Pca2_1 Hf0.5Zr0.5O2(001) ferroelectric capacitor with TiN(110) top and bottom electrodes in short circuit, 8 cation planes thick, ordered alloy, rock-salt TiN strained to fit the film, abrupt single-domain model, polarization counted from cubic fluorite, at the interface that the polarization points toward by r2SCAN+rVV10 (remark: not checked against measurements; the film reconstructed here) -> areal density of Hf(film)–Ti(electrode) contacts 13.9 per nm², shortest contact distance between film Hf and electrode Ti atoms 2.94 Å, mean interfacial bond length between film Hf and electrode Ti 3.24 Å